We ran MACE-MPA-0+D3(BJ) (machine-learned potential) on Zn2SSe in P-4m2 (P-4m2 order with 67% unlike pairs) and found that its energy measured from that of the P-4m2 ordering with an unlike-pair fraction of 33% is 0.837 meV/atom.

We ran SevenNet-0 (machine-learned potential) on ordered GaP0.5Sb0.5 in P-4m2, no. 115 (ordered, space group P-4m2, 17% unlike pairs) and found that its energy measured from that of the P-4m2 ordering with an unlike-pair fraction of 33% is -1.272 meV/atom.